Compound, Symmetry, Theory, Hole mass (harmonic mean over directions) [m_e]
K3Mg2F7, I4/mmm, DFT (r2SCAN), 3.522